Computed values

B3Ba5HO9 (C222_1, orthorhombic) was studied in r2SCAN meta-GGA, where its electron effective mass along [001] equals 1.0 m_e, its effective mass of electrons along the crystallographic a axis equals 2.1 m_e and its electron effective mass along b equals 17 m_e.
Within r2SCAN meta-GGA, MnB (Cmcm) is found to have a C44 of 216 GPa, a C55 of 236 GPa and a C66 of 191 GPa.
Ag2GaIn2 (C2/m, monoclinic) was studied in r2SCAN meta-GGA, where its 4s orbital population per Ga atom (occupied states) equals 1.3, its centre of gravity of the occupied Ga 4s states with respect to the Fermi energy equals -6.22 eV, its 4p orbital population per Ga atom (occupied states) equals 2.2 and its centre of gravity of the occupied Ga 4p states with respect to the Fermi energy equals -3.73 eV.
Within r2SCAN+U, CoPdO3 (R-3) is found to have a C15 of -16.1 GPa.
Ba2ScO4 (I4/mmm) was studied in r2SCAN meta-GGA, where its wavelength of the reflectance dip equals 540 nm and its reflectance at the dip equals 4 %.
P2RuSrTi (I-4m2, tetragonal) was studied in r2SCAN meta-GGA, where its formation enthalpy equals -1.09 eV atom⁻¹.
Within HSE06 hybrid DFT, O12P2STi2 (Cc, monoclinic) is found to have a calculated minimum direct band gap of 4.42 eV and a calculated fundamental gap including spin–orbit effects of 4.38 eV.
Within r2SCAN+rVV10, Eu2GeSe4 (P21) is found to have an energy separation between the spin-up and spin-down valence band maxima of 1.81 eV and an opposite-spin conduction band edge above the CBM of 0.14 eV.
AlGe3Ir4La2 (P-4m2, tetragonal) was studied in r2SCAN meta-GGA, where its interband ε_2 at 3 eV equals 15 and its interband ε_2 at 5 eV equals 9.3.
Ga4PdSr (Cmcm, orthorhombic) was studied in r2SCAN meta-GGA, where its Pd NQCC (absolute value) equals 30.4 MHz and its frequency of the uppermost Pd NQR line equals 8.42 MHz.
CaI5RbZn (C2/c, monoclinic) was studied in r2SCAN+rVV10, where its average partial charge on rubidium by Bader partitioning equals 0.84 e, its average partial charge on calcium by Bader partitioning equals 1.52 e, its average partial charge on zinc by Bader partitioning equals 0.84 e and its average partial charge on iodine by Bader partitioning equals -0.64 e.
Within r2SCAN meta-GGA, B2O5Sr2 (Immm, orthorhombic) is found to have an electron effective mass along [001] of 0.51 m_e, an effective mass of electrons along the crystallographic a axis of 0.59 m_e and an electron effective mass along b of 0.67 m_e.
AsGe2Rh3Sc3 (P-62m, hexagonal) was studied in r2SCAN meta-GGA, where its As NQCC (absolute value) equals 21.2 MHz and its frequency of the uppermost As NQR line equals 10.6 MHz.
Within r2SCAN meta-GGA, Ga3IrZr2 (Cm, monoclinic) is found to have a 400–700 nm absorption cross section per volume of a sphere in water in the small-particle limit of 12 μm²/μm³ and a 700–1350 nm absorption cross section per volume of a sphere in water in the small-particle limit of 5.0 μm²/μm³.
CoMn2V3 (P4/mmm, tetragonal) was studied in r2SCAN meta-GGA, where its formation enthalpy equals -0.15 eV atom⁻¹.
Within r2SCAN + spin-orbit coupling, AgMo2O8Tl3 (P-3m1, trigonal) is found to have a valence-band spin-orbit splitting Δ_SO of 0.16 eV, a spin-splitting energy ΔE (VB) of 0.00 meV, a spin-splitting coefficient α_VB of 0.00 eV Å, a conduction-electron spin splitting of 0.00 meV and a conduction-band spin-splitting constant α of 0.00 eV Å.